Simulation summary

r2SCAN+rVV10 predicts that h-BN-like BeO with 16.7% Mg substitution on the cation sublattice, layers constrained to be planar (stress-free, one quasi-random Be40Mg8O48 cell) has a mean q<sub>B</sub>(Be) of 1.76 e, a mean q<sub>B</sub>(Mg) of 1.74 e and a mean q<sub>B</sub>(O) of -1.76 e.